Computed values

- hexagonal SrScCu₁₀ (P6/mmm, hexagonal), at 16 GPa: PBE+SOC electronic DOS in a window of about ±0.4 eV centered on the Fermi energy 0.469 states/eV per atom
- orthorhombic In₂AlSb₃ (Imm2, orthorhombic): HSE06@PBE theoretical electronic band gap 0.9 eV
- orthorhombic ordered PtGe₀.₅Si₀.₅ (Pmn2₁, orthorhombic): SevenNet-l3i5 (machine-learned potential) V/N 16 Å³/atom
- monoclinic ordered WSe₁.₂₅Te₀.₇₅ (Cm, monoclinic), +1.6% biaxial strain in the (100) plane: PBE+D3(BJ) V/N 22 Å³/atom
- orthorhombic Ba₃ZrTi₂O₉ (Cmm2, orthorhombic), +1.6% biaxial strain in the (100) plane: rigid-ion Morse (force field) (remark: doubtful) total energy per atom referenced to zero strain 7.147 meV atom⁻¹, mean in-plane normal stress in the tension-positive convention 5.191 GPa
- 1T-titanium(II) bromide, on the lattice of TiTe2: PBE+D3(BJ) avg. NN distance r_NN 2.651 Å, Br-site bond length averaged over the 3 nearest neighbours 2.651 Å
- orthorhombic MnFe₂O₃ (Cmmm, orthorhombic): PBE+U V/N 11 Å³/atom
- Li2Co9In3C4 (P6/mmm): DFT (PBE) cell length a 5.123 Å, unit cell dimension c 9.947 Å
- WSnS3Se (P3m1): PBE+D3(BJ) formation enthalpy -0.4 eV per atom
- monoclinic KRbBi₂F₈ (P2/m, monoclinic): DFT (PBEsol) B_0 47 GPa
- cubic LaAu (Pm3̄m, cubic): DFT (PBEsol) V/N 26 Å³/atom
- tetragonal zirconium(IV) selenide (P4₂/nmc, tetragonal): PET-OMAD-S (machine-learned potential) V/N 23 Å³/atom
- orthorhombic ordered Ge₀.₇₅Si₀.₂₅O₂ (Cmmm, orthorhombic), +1% biaxial strain in the (001) plane: HSE06@PBE theoretical E_g^dir 4.162 eV
- tetragonal Li₄SrTe₂Br₂ (P4/mmm, tetragonal), on the lattice of Li4SrSe2Br2: DFT (PBE) elastic stiffness c11 48.34 GPa, elastic stiffness c12 19.20 GPa, elastic stiffness c13 28.95 GPa, elastic stiffness c33 61.17 GPa, elastic stiffness c44 -4.38 GPa
- orthorhombic BaGa₂Al₂ (Imm2, orthorhombic): DFT (PBE) electronic DOS in a window of about ±0.2 eV centered on the Fermi energy 0.245 states/eV per atom
- Rb2NbCl6 (Fm-3m): DFT (PBE) theoretical electronic band gap 0.0 eV